Calculated properties

LiSb2NbO6 in P4mm
functional: SevenNet-0+D3(BJ) (machine-learned potential)
wavenumber of the lowest-lying optical phonon at the Brillouin zone centre (negative if imaginary): -147.6 cm^-1

Nb2InC MAX phase, -0.75% (11-20) biaxial strain
functional: r2SCAN
calculated electronic band gap: 0.00 eV
measured: unstrained Nb2InC (P63/mmc): band gap 0 eV (a metal, no gap)

ordered TaReSe0.5Te3.5 in P3m1, at 1.5 GPa
functional: rVV10
calculated electronic band gap: 0.00 eV

YSc3GaN5 in R3m
functional: PBE
ΔH_f: -1.41 eV atom⁻¹

B20 NiSi, +3.6% uniaxial strain parallel to [111]
functional: PBEsol
calculated electronic band gap: 0.00 eV
measured: unstrained NiSi (Pnma): band gap 0 eV (metallic, no gap)

LiNbO3-type LiTaO3, -1% uniaxial strain parallel to [11-20]
functional: PET-MAD-S 1.6 (machine-learned potential)
strain energy E_s: 0.674 meV per atom
uniaxial tensile stress (negative in compression): -2.061 GPa

PtCo3SnS2 in R-3m
functional: PBEsol
V/N: 14.4 Å^3/atom

IrCu in P-6m2, +1.5% (0001) biaxial strain
functional: PBE
V/N: 13.7 Å^3/atom

FeGe2 in Fmmm, -1% biaxial strain in the (001) plane
functional: CHGNet 0.3.0 (machine-learned potential)
strain energy E_s: 0.931 meV per atom
average in-plane stress (tensile positive): -0.900 GPa

ordered K0.5Na0.5ZnF3 in Fm-3m, -3% uniaxial strain parallel to [001]
functional: PBE
V/N: 13.6 Å^3/atom

ordered SbOCl0.5Br0.5, 2D sheet
functional: PBEsol
electron affinity χ: 4.89 eV

B2 AuZn in Pm-3m
functional: rSCAN
remark: doubtful
mean Fermi velocity ⟨v_F⟩: 16.77 10⁵ m/s

Ag7MnAs4 in P-42m, at 1 GPa
functional: RPBE
calculated electronic band gap: 0.00 eV

Cu2H2OS in Pm, -1.6% biaxial strain in the (001) plane
functional: MACE-MPA-0 (machine-learned potential)
remark: without LO-TO splitting
ω_max(Γ): 3463 cm^-1

ordered Ba0.5Sr0.5TiO3 in Pmm2, +0.75% uniaxial strain parallel to [100]
functional: CHGNet 0.3.0 (machine-learned potential)
strain energy E_s: 0.426 meV per atom
uniaxial tensile stress (negative in compression): 1.371 GPa

HfTa2TiO8 in Pm, at 8 GPa
functional: HSE03
magnetic moment: 0.14 Bohr magnetons per atom

Au2InAs in Pmn21
functional: PBEsol
electronic DOS in a window of about ±0.2 eV centered on the Fermi energy: 0.351 states/eV per atom

Li4NbCu3O8 in C2/m, +4.5% (001) biaxial strain
functional: PBEsol
spin polarisation of the electronic states near the Fermi level: -0.16 %
average in-plane stress (tensile positive): 8.692 GPa

TiRuO3 in R3c
functional: r2SCAN
V/N: 10.3 Å^3/atom

RbCuAlN2 in P-4m2
functional: PBE
magnetic moment: 0.13 Bohr magnetons per atom

In7PAs6 in R3m
functional: SevenNet-0 (machine-learned potential)
B_0: 42 GPa

GeS, 2D sheet
functional: PBE
mean in-plane stiffness (2D Young's modulus): 18.01 N/m

LiAgO in I4/mmm, initialized in the I4/mmm phase
functional: LDA
remark: doubtful: it includes the strain energy of another functional's geometry
ΔH_f: -1.20 eV atom⁻¹

CuNiRh4S8 in F-43m
functional: revPBE
remark: doubtful: it includes the strain energy of another functional's geometry
ΔH_f: -0.38 eV atom⁻¹